Simulation summary

Ti5Te4(101) surface [#87], 10.3 Å film; PBEsol; mean density of states in a window of roughly ±0.2 eV centred on EF 0.989 states/eV per atom
Ti4VO8 [C2/m]; r²SCAN; mean density of states in a window of roughly ±0.4 eV centred on EF 0.383 states/eV per atom; spin polarization near the Fermi level 17.03 %; maximum site-projected spin moment 1.548 Bohr magnetons
6R-TaSe2; r²SCAN+rVV10; lattice parameter a 3.469 Å; length of lattice vector c 38.02 Å; vs lab value: a = 3.46 Å (6R)
AgCuAlInTe4 [#82]; HSEsol; mean atomic volume 30 Å³ per atom
Al8PAs5Sb2 [Pm]; r²SCAN0; calculated maximum gap around the Fermi energy 2.394 eV; calculated electronic gap between occupied and empty levels 2.394 eV
HfTiCu, slab cut parallel to the (110) plane, about 11 Å thick, with Au for the outermost Cu; PBEsol; magnetic moment 0.2 μ_B/atom
Zr5Rh2Pt [Fmmm], Ag substituting for Rh, 1 in 8; SOGGA11 (remark: doubtful: it includes the strain energy of another functional's geometry); ΔE_sub 2.0 eV
Ba2SrLa4O9 [#146]; r²SCAN (remark: doubtful); hole eff. mass (directional harmonic avg.) 2.840 m₀
ScCu5Sn2 [#123], neutral missing Cu atom (v_{Cu}) (13-fold site), 32-atom cell; PBEsol; mean density of states in a window of roughly ±0.4 eV centred on EF 0.341 states/eV per atom
BaPdAg2(11-20) surface [#166], 6.9 Å film; r²SCAN; calculated VBM–CBM gap 0.0 eV
In7AlAs8 [R3m]; r²SCAN; lattice parameter a 4.281 Å; length of lattice vector c 83.94 Å
La7YCo3 [#143]; PBEsol; lattice parameter a 7.678 Å; length of lattice vector c 6.340 Å
Ti2SnN(11-20) surface [#160], 9.2 Å film; HSE06; work function Φ 3.6 eV
NiAu4Ag(110) surface [#123], 8.1 Å film; r²SCAN; work function Φ 4.9 eV
RhAsS(010) surface [#31], 9.4 Å film; HISS (remark: doubtful); work function Φ 4.8 eV
Bi2In3SbTe9, neutral antisite Bi on the In sublattice (Bi_{In}) (site 2 of 2) in a sheet, 30-atom cell; r²SCAN+rVV10+SOC; calculated maximum gap around the Fermi energy 0.605 eV; calculated electronic gap between occupied and empty levels 0.605 eV